formula	space group	system	functional	calculated max. energy gap near E_F [eV]	calculated highest occupied to lowest unoccupied eigenvalue gap [eV]
ordered Sn0.5Ge0.5O	P4/nmm	point defect V_{Ge}×, 32-atom host supercell	r²SCAN+rVV10	0.857	0.000
Cs2Na2TeS	P4mm	neutral Te-on-S antisite, 24-atom cell	PBE0@PBE	3.570	3.570
Mg2SiGeO6	R3	-	HSE06 hybrid DFT	6.733	6.733
W2Mo2SSe7	P3m1	point defect S_{Se}× (site 2 of 7), 36-atom host supercell	HSE06@PBE	1.083	1.083